With r²SCAN on r²SCAN+rVV10 geometries, we obtain for a C atom (bonded to 3 H and Si; one of 2 alike) of intact adsorbed SiMe2(NMe2)2 on bare Co(0001) (coverage 1.19 per nm²) a Bader effective charge of carbon in the ground state of -0.82 e and a spread of initial-state C 1s binding-energy shifts over like sites (maximum minus minimum) of 0.19 eV.
Calculations on the reaction O-H* + WCl5 → O-WCl4* + HCl on amorphous Al2O3 with 7.2 OH per nm² (1.11 nm² cell) with optB88-vdW//r²SCAN+rVV10 (remark: not checked against measurements; one patch of a glass that a learned potential made; the slab has a lower form) yield a reaction energy from the separated reactants to the adsorbed products of -2.14 eV, a reaction energy between isolated reactants and isolated products of -1.64 eV and a desorption energy E_des of the gas-phase product of 0.50 eV.